Formula, System, Theory, Remark, Quadrupole coupling C_Q of ¹⁷O [MHz], Field-gradient asymmetry η
"InGaZnO₄ (amorphous, quench rate = 270 K/ps)", "O atom (bonded to 2 Ga and 2 Zn; 3.08 Å from the defect) at an O vacancy holding two H (charge +2; as one H on metal and a hydroxyl; the missing O was bonded to 3 Zn; nearest metals Zn at 1.8 Å, Zn at 2.2 Å, Zn at 2.5 Å, Zn at 3.2 Å and In at 3.7 Å)", r²SCAN, such values missed their lab check; a learned potential made the glass, -2.98, 0.10